Relaxed structures from a DFT study of the reaction Cu* + BBr3(g) → [1 B in Cu's place, with 2 Br adsorbed]* + CuBr(g) at a top Cu atom (originally bonded to 1 O) on bare Cu2O(111)

They can include metastable forms and reference structures, such as a clean host or a free molecule. Learned potentials proposed many of the starting structures, and made any amorphous part.

A slab (BBr2Cu63O32), relaxed in r2SCAN+rVV10 with the first 48 atoms held:
98
Lattice="11.9648 0 0 -5.9824 10.3618 0 0 0 27.5" pbc="T T F"
O 3.5 1.739 6
O 9.482 1.739 6
O 0.509 6.92 6
O 6.491 6.92 6
Cu -1.04 2.603 6.627
Cu 4.942 2.603 6.627
Cu -4.031 7.784 6.627
Cu 1.951 7.784 6.627
Cu 3.378 0.077 6.687
Cu 9.361 0.077 6.687
Cu 2.124 2.662 6.716
Cu 8.107 2.662 6.716
Cu 0.387 5.258 6.687
Cu 6.369 5.258 6.687
Cu -0.867 7.843 6.716
Cu 5.116 7.843 6.716
O 0.505 3.472 7.111
O 6.487 3.472 7.111
O -2.486 8.653 7.111
O 3.496 8.653 7.111
Cu -2.011 4.684 7.224
Cu 3.971 4.684 7.224
Cu -5.002 9.865 7.224
Cu 0.98 9.865 7.224
O -0.15 0.395 8.472
O 5.833 0.395 8.472
O -3.141 5.576 8.472
O 2.841 5.576 8.472
Cu 0.05 3.676 8.914
Cu 6.032 3.676 8.914
Cu -2.941 8.857 8.914
Cu 3.041 8.857 8.914
Cu 1.334 1.229 9.211
Cu 4.325 1.218 9.158
Cu 7.316 1.229 9.211
Cu 10.307 1.218 9.158
Cu -1.658 6.41 9.211
Cu 1.334 6.399 9.158
Cu 4.325 6.41 9.211
Cu 7.316 6.399 9.158
Cu 2.772 3.872 9.252
Cu 8.754 3.872 9.252
Cu -0.219 9.053 9.252
Cu 5.763 9.053 9.252
O 2.842 2.11 9.836
O 8.824 2.11 9.836
O -0.149 7.291 9.836
O 5.833 7.291 9.836
O -0.029 4.01 10.742
O 5.55 4.013 10.698
O -3.238 9.104 10.744
O 2.718 8.786 10.766
Cu 7.209 4.714 11.213
Cu 2.768 6.904 11.261
Cu -3.172 7.344 11.33
Cu 4.146 9.827 11.347
Cu -0.206 2.264 11.36
Cu 5.701 2.279 11.37
Cu -1.61 4.765 11.387
Cu 1.31 9.831 11.391
Cu -1.698 9.945 11.385
Cu -4.766 9.95 11.398
Cu 8.671 2.39 11.634
Cu 3.933 4.722 11.557
Cu 2.813 2.168 11.656
Cu 1.456 4.82 11.721
Cu -0.085 7.382 11.656
Cu 5.583 7.443 11.651
O 11.601 0.481 11.849
O 5.83 0.502 11.897
O -3.202 5.576 11.877
B 2.729 5.687 12.978
Cu 7.565 6.007 13.287
O 8.533 2.675 13.429
O 5.315 7.79 13.44
O 2.766 2.103 13.467
O -0.102 7.52 13.477
Cu -0.135 0.521 13.691
Cu 5.542 0.536 13.734
Cu 1.222 3.046 13.732
Cu -1.744 3.312 13.691
Cu -0.066 5.706 13.683
Cu -1.763 8.248 13.668
Cu 4.242 3.156 13.79
Cu 6.991 3.577 13.816
Cu 7.026 8.373 13.751
Cu 2.711 0.3 13.874
Cu 5.318 6.01 13.94
Cu 8.478 0.942 13.969
Cu 1.174 8.707 14.003
Cu 3.951 8.875 13.97
O 3.02 6.139 14.108
O -0.193 4.017 14.211
O -3.314 8.886 14.259
O 5.479 4.294 14.432
O 2.513 9.678 14.663
Br 0.35 0.711 15.842
Br 4.947 0.86 15.845

A slab (BBr2Cu63O32, net moment 2 μB), relaxed in r2SCAN+rVV10 with the first 48 atoms held:
98
Lattice="11.9648 0 0 -5.9824 10.3618 0 0 0 27.5" pbc="T T F"
O 3.5 1.739 6
O 9.482 1.739 6
O 0.509 6.92 6
O 6.491 6.92 6
Cu -1.04 2.603 6.627
Cu 4.942 2.603 6.627
Cu -4.031 7.784 6.627
Cu 1.951 7.784 6.627
Cu 3.378 0.077 6.687
Cu 9.361 0.077 6.687
Cu 2.124 2.662 6.716
Cu 8.107 2.662 6.716
Cu 0.387 5.258 6.687
Cu 6.369 5.258 6.687
Cu -0.867 7.843 6.716
Cu 5.116 7.843 6.716
O 0.505 3.472 7.111
O 6.487 3.472 7.111
O -2.486 8.653 7.111
O 3.496 8.653 7.111
Cu -2.011 4.684 7.224
Cu 3.971 4.684 7.224
Cu -5.002 9.865 7.224
Cu 0.98 9.865 7.224
O -0.15 0.395 8.472
O 5.833 0.395 8.472
O -3.141 5.576 8.472
O 2.841 5.576 8.472
Cu 0.05 3.676 8.914
Cu 6.032 3.676 8.914
Cu -2.941 8.857 8.914
Cu 3.041 8.857 8.914
Cu 1.334 1.229 9.211
Cu 4.325 1.218 9.158
Cu 7.316 1.229 9.211
Cu 10.307 1.218 9.158
Cu -1.658 6.41 9.211
Cu 1.334 6.399 9.158
Cu 4.325 6.41 9.211
Cu 7.316 6.399 9.158
Cu 2.772 3.872 9.252
Cu 8.754 3.872 9.252
Cu -0.219 9.053 9.252
Cu 5.763 9.053 9.252
O 2.842 2.11 9.836
O 8.824 2.11 9.836
O -0.149 7.291 9.836
O 5.833 7.291 9.836
O -0.025 4.013 10.744
O 5.55 4.006 10.697
O -3.228 9.102 10.75
O 2.731 8.801 10.769
Cu 7.216 4.703 11.201
Cu 2.771 6.915 11.248
Cu -0.2 2.268 11.364
Cu 5.694 2.268 11.36
Cu -1.615 4.757 11.386
Cu -3.171 7.346 11.353
Cu 1.315 9.836 11.394
Cu 4.155 9.839 11.355
Cu -4.767 9.944 11.375
Cu -1.685 9.937 11.38
Cu 3.927 4.718 11.515
Cu 8.655 2.362 11.635
Cu 5.6 7.477 11.649
Cu 2.804 2.122 11.662
Cu 1.457 4.843 11.713
Cu -0.01 7.353 11.653
O 5.83 0.497 11.91
O 11.616 0.483 11.859
O -3.202 5.576 11.889
B 2.773 5.683 12.953
Cu 7.532 5.974 13.278
O 8.503 2.66 13.43
O 5.362 7.829 13.444
O 2.752 2.058 13.482
O 0.017 7.479 13.476
Cu -0.119 0.528 13.7
Cu 5.519 0.467 13.747
Cu 1.199 3.01 13.717
Cu 4.184 3.191 13.743
Cu -1.768 3.302 13.687
Cu -0.015 5.658 13.682
Cu -1.654 8.209 13.65
Cu 7.105 8.352 13.735
Cu 6.956 3.566 13.793
Cu 5.302 6.039 13.939
Cu 8.481 0.929 13.996
Cu 1.277 8.689 14.011
Cu 4.014 8.946 13.994
Cu 2.802 0.276 14.108
O 3.09 6.136 14.079
O -0.211 3.978 14.237
O -3.221 8.805 14.266
O 5.442 4.3 14.397
O 2.567 9.686 14.746
Br 0.564 0.609 15.814
Br 4.775 0.748 15.832

A slab (BBr2Cu63O32), relaxed in r2SCAN+rVV10 with the first 48 atoms held:
98
Lattice="11.9648 0 0 -5.9824 10.3618 0 0 0 27.5" pbc="T T F"
O 3.5 1.739 6
O 9.482 1.739 6
O 0.509 6.92 6
O 6.491 6.92 6
Cu -1.04 2.603 6.627
Cu 4.942 2.603 6.627
Cu -4.031 7.784 6.627
Cu 1.951 7.784 6.627
Cu 3.378 0.077 6.687
Cu 9.361 0.077 6.687
Cu 2.124 2.662 6.716
Cu 8.107 2.662 6.716
Cu 0.387 5.258 6.687
Cu 6.369 5.258 6.687
Cu -0.867 7.843 6.716
Cu 5.116 7.843 6.716
O 0.505 3.472 7.111
O 6.487 3.472 7.111
O -2.486 8.653 7.111
O 3.496 8.653 7.111
Cu -2.011 4.684 7.224
Cu 3.971 4.684 7.224
Cu -5.002 9.865 7.224
Cu 0.98 9.865 7.224
O -0.15 0.395 8.472
O 5.833 0.395 8.472
O -3.141 5.576 8.472
O 2.841 5.576 8.472
Cu 0.05 3.676 8.914
Cu 6.032 3.676 8.914
Cu -2.941 8.857 8.914
Cu 3.041 8.857 8.914
Cu 1.334 1.229 9.211
Cu 4.325 1.218 9.158
Cu 7.316 1.229 9.211
Cu 10.307 1.218 9.158
Cu -1.658 6.41 9.211
Cu 1.334 6.399 9.158
Cu 4.325 6.41 9.211
Cu 7.316 6.399 9.158
Cu 2.772 3.872 9.252
Cu 8.754 3.872 9.252
Cu -0.219 9.053 9.252
Cu 5.763 9.053 9.252
O 2.842 2.11 9.836
O 8.824 2.11 9.836
O -0.149 7.291 9.836
O 5.833 7.291 9.836
O 5.452 4.006 10.678
O 2.668 8.787 10.743
O -3.201 8.963 10.749
O -0.078 3.901 10.775
Cu -0.185 2.119 11.295
Cu 5.626 2.267 11.325
Cu 7.062 4.696 11.328
Cu 1.515 4.891 11.254
Cu 4.162 9.758 11.293
Cu -1.662 4.648 11.382
Cu -3.214 7.221 11.399
Cu -4.7 9.836 11.417
Cu 1.264 9.836 11.383
Cu -1.724 9.894 11.365
Cu 2.497 2.078 11.636
Cu 3.982 4.955 11.582
Cu -0.177 7.072 11.645
Cu 8.622 2.093 11.665
Cu 2.67 7.061 11.661
Cu 5.69 7.395 11.653
O 11.665 0.33 11.831
O 5.761 0.486 11.87
O 8.689 5.426 11.872
B 2.562 5.506 12.965
Cu 10.771 0.945 13.379
O 2.227 2.024 13.444
O 8.223 2.193 13.459
O -0.28 6.895 13.455
O 5.61 7.551 13.48
Cu 3.781 3.004 13.648
Cu 5.416 5.739 13.62
Cu 2.692 0.273 13.718
Cu 5.402 0.767 13.668
Cu 6.68 3.136 13.732
Cu 8.556 5.347 13.719
Cu -1.761 7.912 13.727
Cu 1.195 7.973 13.715
Cu -4.675 8.202 13.716
Cu 4.021 8.418 13.727
Cu 8.378 0.411 13.847
Cu 0.629 2.697 14.024
Cu -0.597 5.184 14.047
O 5.175 4.046 14.072
O 2.147 5.188 14.094
Cu 9.739 2.918 14.203
O -3.13 8.925 14.218
O 2.473 9.061 14.331
O -0.697 3.569 14.843
Br 5.117 1.001 15.843
Br 8.125 5.074 15.869

A slab (BBr2Cu63O32), relaxed in r2SCAN+rVV10 with the first 48 atoms held:
98
Lattice="11.9648 0 0 -5.9824 10.3618 0 0 0 27.5" pbc="T T F"
O 3.5 1.739 6
O 9.482 1.739 6
O 0.509 6.92 6
O 6.491 6.92 6
Cu -1.04 2.603 6.627
Cu 4.942 2.603 6.627
Cu -4.031 7.784 6.627
Cu 1.951 7.784 6.627
Cu 3.378 0.077 6.687
Cu 9.361 0.077 6.687
Cu 2.124 2.662 6.716
Cu 8.107 2.662 6.716
Cu 0.387 5.258 6.687
Cu 6.369 5.258 6.687
Cu -0.867 7.843 6.716
Cu 5.116 7.843 6.716
O 0.505 3.472 7.111
O 6.487 3.472 7.111
O -2.486 8.653 7.111
O 3.496 8.653 7.111
Cu -2.011 4.684 7.224
Cu 3.971 4.684 7.224
Cu -5.002 9.865 7.224
Cu 0.98 9.865 7.224
O -0.15 0.395 8.472
O 5.833 0.395 8.472
O -3.141 5.576 8.472
O 2.841 5.576 8.472
Cu 0.05 3.676 8.914
Cu 6.032 3.676 8.914
Cu -2.941 8.857 8.914
Cu 3.041 8.857 8.914
Cu 1.334 1.229 9.211
Cu 4.325 1.218 9.158
Cu 7.316 1.229 9.211
Cu 10.307 1.218 9.158
Cu -1.658 6.41 9.211
Cu 1.334 6.399 9.158
Cu 4.325 6.41 9.211
Cu 7.316 6.399 9.158
Cu 2.772 3.872 9.252
Cu 8.754 3.872 9.252
Cu -0.219 9.053 9.252
Cu 5.763 9.053 9.252
O 2.842 2.11 9.836
O 8.824 2.11 9.836
O -0.149 7.291 9.836
O 5.833 7.291 9.836
O 5.445 3.995 10.679
O 2.664 8.779 10.741
O -3.202 8.97 10.747
O -0.086 3.896 10.775
Cu 1.507 4.892 11.247
Cu -0.193 2.113 11.295
Cu 5.628 2.262 11.337
Cu 7.053 4.693 11.321
Cu 4.156 9.751 11.291
Cu -1.671 4.651 11.375
Cu -3.223 7.226 11.392
Cu -4.705 9.83 11.424
Cu 1.263 9.831 11.381
Cu -1.727 9.899 11.369
Cu 2.49 2.06 11.632
Cu 3.974 4.956 11.583
Cu -0.177 7.052 11.642
Cu 8.59 2.089 11.662
Cu 2.657 7.061 11.683
Cu 5.665 7.392 11.651
O 11.657 0.325 11.834
O 5.764 0.481 11.878
O 8.678 5.429 11.859
B 2.546 5.495 12.968
Cu 10.732 0.944 13.362
O 2.191 1.995 13.437
O 8.179 2.179 13.456
O -0.284 6.865 13.452
O 5.576 7.56 13.477
Cu 3.738 2.993 13.647
Cu 5.374 5.748 13.619
Cu 2.668 0.242 13.721
Cu 5.371 0.767 13.669
Cu 6.641 3.142 13.731
Cu 8.503 5.322 13.702
Cu -1.777 7.868 13.722
Cu 1.183 7.954 13.719
Cu -4.698 8.195 13.695
Cu 3.983 8.422 13.731
Cu 8.343 0.397 13.845
Cu 0.596 2.684 14.012
Cu -0.598 5.15 14.036
O 5.129 4.05 14.059
O 2.123 5.152 14.088
Cu 9.701 2.905 14.2
O -3.143 8.888 14.215
O 2.439 9.055 14.362
O -0.73 3.545 14.848
Br 4.961 1.021 15.823
Br 8.031 4.903 15.826

A slab (BBr2Cu63O32), relaxed in r2SCAN+rVV10 with the first 48 atoms held:
98
Lattice="11.9648 0 0 -5.9824 10.3618 0 0 0 27.5" pbc="T T F"
O 3.5 1.739 6
O 9.482 1.739 6
O 0.509 6.92 6
O 6.491 6.92 6
Cu -1.04 2.603 6.627
Cu 4.942 2.603 6.627
Cu -4.031 7.784 6.627
Cu 1.951 7.784 6.627
Cu 3.378 0.077 6.687
Cu 9.361 0.077 6.687
Cu 2.124 2.662 6.716
Cu 8.107 2.662 6.716
Cu 0.387 5.258 6.687
Cu 6.369 5.258 6.687
Cu -0.867 7.843 6.716
Cu 5.116 7.843 6.716
O 0.505 3.472 7.111
O 6.487 3.472 7.111
O -2.486 8.653 7.111
O 3.496 8.653 7.111
Cu -2.011 4.684 7.224
Cu 3.971 4.684 7.224
Cu -5.002 9.865 7.224
Cu 0.98 9.865 7.224
O -0.15 0.395 8.472
O 5.833 0.395 8.472
O -3.141 5.576 8.472
O 2.841 5.576 8.472
Cu 0.05 3.676 8.914
Cu 6.032 3.676 8.914
Cu -2.941 8.857 8.914
Cu 3.041 8.857 8.914
Cu 1.334 1.229 9.211
Cu 4.325 1.218 9.158
Cu 7.316 1.229 9.211
Cu 10.307 1.218 9.158
Cu -1.658 6.41 9.211
Cu 1.334 6.399 9.158
Cu 4.325 6.41 9.211
Cu 7.316 6.399 9.158
Cu 2.772 3.872 9.252
Cu 8.754 3.872 9.252
Cu -0.219 9.053 9.252
Cu 5.763 9.053 9.252
O 2.842 2.11 9.836
O 8.824 2.11 9.836
O -0.149 7.291 9.836
O 5.833 7.291 9.836
O 5.578 3.996 10.713
O 2.72 8.827 10.716
O -3.255 8.953 10.748
O 0.038 3.949 10.754
Cu 7.245 4.655 11.242
Cu -0.149 2.196 11.349
Cu 4.182 9.829 11.334
Cu 1.292 9.856 11.327
Cu 5.695 2.252 11.359
Cu -1.552 4.654 11.422
Cu 4.002 4.938 11.355
Cu -3.154 7.2 11.364
Cu -4.75 9.864 11.374
Cu -1.759 9.865 11.382
Cu 2.699 7.045 11.498
Cu 1.511 4.867 11.63
Cu 2.935 2.031 11.656
Cu 8.827 2.257 11.66
Cu -0.17 7.196 11.664
Cu 5.51 7.336 11.671
O 5.755 0.453 11.843
O 11.674 0.428 11.891
O 8.82 5.434 11.941
B 2.806 5.594 12.97
Cu 7.671 5.755 13.408
O 3.027 1.883 13.477
O 8.78 2.286 13.49
O -0.196 7.231 13.508
O 5.299 7.516 13.502
Cu 1.333 8.245 13.542
O 2.948 9 13.478
Cu 8.685 0.43 13.579
Cu 2.767 0.085 13.709
Cu 0.01 0.528 13.75
Cu 6.095 0.485 13.66
Cu 1.459 2.803 13.715
Cu -1.512 2.977 13.745
Cu -0.016 5.42 13.699
Cu -1.823 8.013 13.731
Cu 4.523 2.886 13.814
Cu 7.012 8.11 13.774
Cu 7.241 3.219 13.887
Cu 5.435 5.748 14.008
O 3.222 5.617 14.148
O 0.032 3.726 14.251
O -3.356 8.742 14.266
O 5.753 4.025 14.466
Cu 4.472 9.06 14.502
Br 6.667 0.394 15.796
Br 5.791 10.307 15.965

A slab (BBr2Cu63O32), relaxed in r2SCAN+rVV10 with the first 48 atoms held:
98
Lattice="11.9648 0 0 -5.9824 10.3618 0 0 0 27.5" pbc="T T F"
O 3.5 1.739 6
O 9.482 1.739 6
O 0.509 6.92 6
O 6.491 6.92 6
Cu -1.04 2.603 6.627
Cu 4.942 2.603 6.627
Cu -4.031 7.784 6.627
Cu 1.951 7.784 6.627
Cu 3.378 0.077 6.687
Cu 9.361 0.077 6.687
Cu 2.124 2.662 6.716
Cu 8.107 2.662 6.716
Cu 0.387 5.258 6.687
Cu 6.369 5.258 6.687
Cu -0.867 7.843 6.716
Cu 5.116 7.843 6.716
O 0.505 3.472 7.111
O 6.487 3.472 7.111
O -2.486 8.653 7.111
O 3.496 8.653 7.111
Cu -2.011 4.684 7.224
Cu 3.971 4.684 7.224
Cu -5.002 9.865 7.224
Cu 0.98 9.865 7.224
O -0.15 0.395 8.472
O 5.833 0.395 8.472
O -3.141 5.576 8.472
O 2.841 5.576 8.472
Cu 0.05 3.676 8.914
Cu 6.032 3.676 8.914
Cu -2.941 8.857 8.914
Cu 3.041 8.857 8.914
Cu 1.334 1.229 9.211
Cu 4.325 1.218 9.158
Cu 7.316 1.229 9.211
Cu 10.307 1.218 9.158
Cu -1.658 6.41 9.211
Cu 1.334 6.399 9.158
Cu 4.325 6.41 9.211
Cu 7.316 6.399 9.158
Cu 2.772 3.872 9.252
Cu 8.754 3.872 9.252
Cu -0.219 9.053 9.252
Cu 5.763 9.053 9.252
O 2.842 2.11 9.836
O 8.824 2.11 9.836
O -0.149 7.291 9.836
O 5.833 7.291 9.836
O 5.585 3.993 10.714
O 2.728 8.818 10.719
O -3.253 8.949 10.749
O 0.038 3.948 10.756
Cu 7.251 4.653 11.239
Cu -0.144 2.193 11.349
Cu 4.003 4.926 11.346
Cu 1.3 9.845 11.331
Cu 4.181 9.83 11.342
Cu 5.701 2.246 11.356
Cu -1.551 4.653 11.426
Cu -3.158 7.201 11.384
Cu -4.748 9.859 11.373
Cu -1.751 9.856 11.374
Cu 2.689 7.034 11.509
Cu 2.936 2.057 11.657
Cu 8.808 2.222 11.66
Cu 1.522 4.837 11.651
Cu -0.156 7.179 11.663
Cu 5.519 7.33 11.669
O 5.763 0.445 11.833
O 11.678 0.424 11.892
O 8.821 5.432 11.95
B 2.832 5.582 12.973
Cu 7.667 5.705 13.426
O 3.035 1.898 13.477
O 8.768 2.254 13.491
O -0.174 7.184 13.509
O 5.355 7.502 13.504
Cu 1.376 8.167 13.536
O 2.969 8.967 13.498
Cu 8.678 0.394 13.576
Cu 2.807 0.094 13.708
Cu 6.067 0.45 13.656
Cu 0.026 0.524 13.747
Cu 1.454 2.796 13.726
Cu -1.524 2.949 13.744
Cu -0.025 5.373 13.709
Cu -1.784 8.005 13.724
Cu 4.537 2.89 13.829
Cu 7.074 8.088 13.75
Cu 7.248 3.207 13.903
Cu 5.439 5.73 14.027
O 3.28 5.596 14.142
O 0.015 3.686 14.286
O -3.31 8.748 14.258
O 5.771 4.015 14.507
Cu 4.506 9.029 14.498
Br 6.64 0.359 15.79
Br 5.816 10.3 15.959

A slab (BBr2Cu63O32), relaxed in r2SCAN+rVV10 with the first 48 atoms held:
98
Lattice="11.9648 0 0 -5.9824 10.3618 0 0 0 27.5" pbc="T T F"
O 3.5 1.739 6
O 9.482 1.739 6
O 0.509 6.92 6
O 6.491 6.92 6
Cu -1.04 2.603 6.627
Cu 4.942 2.603 6.627
Cu -4.031 7.784 6.627
Cu 1.951 7.784 6.627
Cu 3.378 0.077 6.687
Cu 9.361 0.077 6.687
Cu 2.124 2.662 6.716
Cu 8.107 2.662 6.716
Cu 0.387 5.258 6.687
Cu 6.369 5.258 6.687
Cu -0.867 7.843 6.716
Cu 5.116 7.843 6.716
O 0.505 3.472 7.111
O 6.487 3.472 7.111
O -2.486 8.653 7.111
O 3.496 8.653 7.111
Cu -2.011 4.684 7.224
Cu 3.971 4.684 7.224
Cu -5.002 9.865 7.224
Cu 0.98 9.865 7.224
O -0.15 0.395 8.472
O 5.833 0.395 8.472
O -3.141 5.576 8.472
O 2.841 5.576 8.472
Cu 0.05 3.676 8.914
Cu 6.032 3.676 8.914
Cu -2.941 8.857 8.914
Cu 3.041 8.857 8.914
Cu 1.334 1.229 9.211
Cu 4.325 1.218 9.158
Cu 7.316 1.229 9.211
Cu 10.307 1.218 9.158
Cu -1.658 6.41 9.211
Cu 1.334 6.399 9.158
Cu 4.325 6.41 9.211
Cu 7.316 6.399 9.158
Cu 2.772 3.872 9.252
Cu 8.754 3.872 9.252
Cu -0.219 9.053 9.252
Cu 5.763 9.053 9.252
O 2.842 2.11 9.836
O 8.824 2.11 9.836
O -0.149 7.291 9.836
O 5.833 7.291 9.836
O -0.262 3.836 10.724
O 5.675 3.885 10.708
O 2.737 8.93 10.722
O -3.336 9.168 10.689
Cu -0.142 2.031 11.194
Cu -1.738 4.709 11.447
Cu 1.206 4.72 11.425
Cu 7.17 4.724 11.427
Cu 4.245 4.798 11.414
Cu -3.275 7.451 11.359
Cu -1.811 9.949 11.395
Cu 1.275 9.857 11.367
Cu 4.198 9.86 11.4
Cu 5.76 2.192 11.462
Cu -4.816 9.947 11.503
Cu 2.724 7.26 11.579
Cu 2.776 2.161 11.68
Cu 8.51 2.414 11.688
Cu -0.173 7.138 11.675
Cu 5.649 7.314 11.679
O 5.744 0.389 11.929
O -3.254 5.69 11.876
O 11.604 0.405 12.153
O 2.715 5.489 12.283
Cu 8.601 0.927 13.534
Cu -0.802 1.643 13.488
O 2.77 2.212 13.511
O -0.24 7.066 13.513
O 5.534 7.403 13.509
Cu 2.767 0.386 13.632
Cu 7.105 3.085 13.569
Cu -1.776 8.061 13.632
Cu 7.166 8.248 13.626
Cu 3.994 8.422 13.628
Cu 5.851 0.815 13.724
Cu 9.474 3.317 13.67
B 2.769 5.093 13.697
Cu 5.772 5.395 13.705
Cu 8.285 5.522 13.67
Cu 1.167 8.306 13.656
Cu -0.385 5.154 13.768
Cu 1.116 2.998 13.915
Cu 4.623 2.978 13.944
O 2.542 9.469 13.938
O -3.231 9.008 14.08
O 3.997 4.814 14.194
O -0.702 3.344 14.327
O 1.613 4.914 14.34
Br 7.442 5.134 15.69
Br 5.735 1.715 15.761

A slab (BBr2Cu63O32, net moment 2 μB), relaxed in r2SCAN+rVV10 with the first 48 atoms held:
98
Lattice="11.9648 0 0 -5.9824 10.3618 0 0 0 27.5" pbc="T T F"
O 3.5 1.739 6
O 9.482 1.739 6
O 0.509 6.92 6
O 6.491 6.92 6
Cu -1.04 2.603 6.627
Cu 4.942 2.603 6.627
Cu -4.031 7.784 6.627
Cu 1.951 7.784 6.627
Cu 3.378 0.077 6.687
Cu 9.361 0.077 6.687
Cu 2.124 2.662 6.716
Cu 8.107 2.662 6.716
Cu 0.387 5.258 6.687
Cu 6.369 5.258 6.687
Cu -0.867 7.843 6.716
Cu 5.116 7.843 6.716
O 0.505 3.472 7.111
O 6.487 3.472 7.111
O -2.486 8.653 7.111
O 3.496 8.653 7.111
Cu -2.011 4.684 7.224
Cu 3.971 4.684 7.224
Cu -5.002 9.865 7.224
Cu 0.98 9.865 7.224
O -0.15 0.395 8.472
O 5.833 0.395 8.472
O -3.141 5.576 8.472
O 2.841 5.576 8.472
Cu 0.05 3.676 8.914
Cu 6.032 3.676 8.914
Cu -2.941 8.857 8.914
Cu 3.041 8.857 8.914
Cu 1.334 1.229 9.211
Cu 4.325 1.218 9.158
Cu 7.316 1.229 9.211
Cu 10.307 1.218 9.158
Cu -1.658 6.41 9.211
Cu 1.334 6.399 9.158
Cu 4.325 6.41 9.211
Cu 7.316 6.399 9.158
Cu 2.772 3.872 9.252
Cu 8.754 3.872 9.252
Cu -0.219 9.053 9.252
Cu 5.763 9.053 9.252
O 2.842 2.11 9.836
O 8.824 2.11 9.836
O -0.149 7.291 9.836
O 5.833 7.291 9.836
O -0.247 3.825 10.729
O 5.675 3.887 10.707
O 2.732 8.94 10.724
O -3.328 9.152 10.695
Cu -0.148 2.023 11.207
Cu -3.246 7.429 11.346
Cu -1.731 4.693 11.436
Cu 1.225 4.72 11.406
Cu 7.166 4.735 11.428
Cu 4.247 4.798 11.422
Cu -1.803 9.941 11.387
Cu 1.277 9.88 11.369
Cu 4.195 9.856 11.412
Cu 5.738 2.19 11.459
Cu -4.802 9.955 11.5
Cu 2.717 7.272 11.581
Cu 2.783 2.141 11.682
Cu 8.513 2.397 11.691
Cu -0.196 7.16 11.671
Cu 5.624 7.296 11.676
O 5.738 0.39 11.944
O -3.239 5.672 11.882
O 11.609 0.391 12.156
O 2.713 5.501 12.286
Cu 8.557 0.928 13.545
Cu -0.797 1.629 13.497
O 2.777 2.19 13.513
O -0.245 7.076 13.508
O 5.49 7.395 13.503
Cu 7.105 3.087 13.559
Cu 7.128 8.213 13.626
Cu 3.964 8.423 13.637
Cu 2.755 0.366 13.656
Cu 5.844 0.842 13.732
Cu 9.472 3.299 13.672
B 2.763 5.103 13.697
Cu 5.771 5.375 13.701
Cu 8.281 5.532 13.673
Cu -1.79 8.045 13.688
Cu 1.171 8.292 13.677
Cu -0.356 5.173 13.79
Cu 1.127 2.98 13.933
Cu 4.615 3.001 13.915
O 2.522 9.471 13.97
O -3.272 8.98 14.068
O 3.983 4.84 14.213
O -0.694 3.352 14.318
O 1.602 4.9 14.334
Br 7.429 5.208 15.701
Br 5.736 1.758 15.762

A slab (BBr2Cu63O32), relaxed in r2SCAN+rVV10 with the first 48 atoms held:
98
Lattice="11.9648 0 0 -5.9824 10.3618 0 0 0 27.5" pbc="T T F"
O 3.5 1.739 6
O 9.482 1.739 6
O 0.509 6.92 6
O 6.491 6.92 6
Cu -1.04 2.603 6.627
Cu 4.942 2.603 6.627
Cu -4.031 7.784 6.627
Cu 1.951 7.784 6.627
Cu 3.378 0.077 6.687
Cu 9.361 0.077 6.687
Cu 2.124 2.662 6.716
Cu 8.107 2.662 6.716
Cu 0.387 5.258 6.687
Cu 6.369 5.258 6.687
Cu -0.867 7.843 6.716
Cu 5.116 7.843 6.716
O 0.505 3.472 7.111
O 6.487 3.472 7.111
O -2.486 8.653 7.111
O 3.496 8.653 7.111
Cu -2.011 4.684 7.224
Cu 3.971 4.684 7.224
Cu -5.002 9.865 7.224
Cu 0.98 9.865 7.224
O -0.15 0.395 8.472
O 5.833 0.395 8.472
O -3.141 5.576 8.472
O 2.841 5.576 8.472
Cu 0.05 3.676 8.914
Cu 6.032 3.676 8.914
Cu -2.941 8.857 8.914
Cu 3.041 8.857 8.914
Cu 1.334 1.229 9.211
Cu 4.325 1.218 9.158
Cu 7.316 1.229 9.211
Cu 10.307 1.218 9.158
Cu -1.658 6.41 9.211
Cu 1.334 6.399 9.158
Cu 4.325 6.41 9.211
Cu 7.316 6.399 9.158
Cu 2.772 3.872 9.252
Cu 8.754 3.872 9.252
Cu -0.219 9.053 9.252
Cu 5.763 9.053 9.252
O 2.842 2.11 9.836
O 8.824 2.11 9.836
O -0.149 7.291 9.836
O 5.833 7.291 9.836
O -0.336 3.913 10.691
O 5.604 3.886 10.682
O 2.782 8.926 10.747
O -3.2 9.042 10.727
Cu 4.129 4.732 11.415
Cu 1.132 4.765 11.426
Cu -3.271 7.344 11.448
Cu 1.317 9.844 11.424
Cu 4.281 9.834 11.369
Cu -4.664 9.922 11.433
Cu -1.693 9.86 11.422
Cu -0.258 2.215 11.462
Cu 5.671 2.194 11.458
Cu 7.048 4.703 11.53
Cu -1.788 4.769 11.474
Cu 2.773 7.267 11.631
Cu 2.733 2.13 11.673
Cu 8.687 2.269 11.667
Cu -0.124 7.313 11.678
Cu 5.806 7.311 11.676
O -0.22 0.419 11.947
O 5.798 0.409 11.985
O 8.592 5.591 12.026
O 2.639 5.491 12.328
O 2.598 2.199 13.487
O 8.611 2.457 13.492
Cu 5.512 5.368 13.506
O -0.068 7.304 13.507
O 5.84 7.283 13.51
Cu 0.839 3.053 13.604
Cu 6.819 3.187 13.583
Cu 2.736 0.401 13.729
Cu 11.305 0.988 13.694
Cu 4.385 3.081 13.693
Cu -1.599 3.253 13.652
B 2.644 5.092 13.74
Cu -0.299 5.331 13.71
Cu -4.562 8.205 13.739
Cu -1.632 8.229 13.742
Cu 1.439 8.352 13.708
Cu 4.351 8.369 13.714
Cu 8.81 0.66 13.796
Cu 5.64 0.909 13.763
Cu -2.821 5.54 13.788
O 2.894 9.287 14.248
O 1.466 4.827 14.329
O 3.842 4.898 14.334
O -3.105 9.074 14.318
Br 5.765 2.069 15.691
Br -1.927 4.955 15.749
